DFT results

[GGA-PBEsol] hcp K (space group P63/mmc): crystallographic density Dx = 0.914 g/cm³, average distance from each atom to its closest neighbor = 4.610 Å, lattice parameter a = 4.610 Å, lattice parameter c = 7.720 Å, shortest K–X distance (X any atom) = 4.610 Å; vs observed: K (Im-3m): density = 860 kg/m³ (at STP)
[LDA] PtS (space group P42/mmc), -0.75% uniaxial strain along [001]: calculated min. direct gap = 0.538 eV; vs observed: PtS (tetragonal, B17, P42/mmc): band gap = 0.64 eV (polycrystal, thermal gap, p-type)